Computed values

Within Stillinger-Weber (force field), the Cd$_4$HgSeTe$_4$ (010) surface [Cm] (9.1 Å thick layer) is found to have a surface formation energy of 0.58 J/m^2.

Within LDA, a (001) slab of CrSbS$_3$ (chromium antimony trisulfide) [Pnma] (6.3 Å thick layer) (remark: doubtful: it includes the strain energy of another functional's geometry) is found to have a surface formation energy of 0.31 J/m^2.

the Cs$_2$MgI$_4$ (100) surface [I4/mmm] (8.7 Å thick layer) was studied in MACE-MPA-0 (machine-learned potential), where its surface formation energy equals 0.14 J/m^2.

Within PET-OMat-S (machine-learned potential), the (11-20) surface of Y5P4Sb [R-3m] (4.0 Å film) is found to have a surface formation energy of 1.08 J/m^2.